Calculated properties

r2SCAN, with a core hole gives N6Pb2Sc5Zr2 [P6_3/mmc] (element: Pb) an average Pb 4f7/2 core-electron binding energy (CEBE) in the core-hole approach of 136.86 eV and a ΔE_B of Pb 4f7/2 (max − min over sites) of 0.00 eV.